Calculated properties

ordered Hf$_{0.5}$Ti$_{0.5}$Se$_2$ [P2/m, #10]
functional: r2SCAN+rVV10
modulus of rigidity: 25.5 GPa
elastic modulus: 62.0 GPa
Poisson ratio (ν): 0.22
D$_{calc}$: 6.34 g/cm^3
K: 30.3 GPa
A$_U$: 3.2

Zn2MnSiO4(OH)2 [P21/c]
functional: r2SCAN+U
splitting between the top valence band and the next same-spin band: 0.10 eV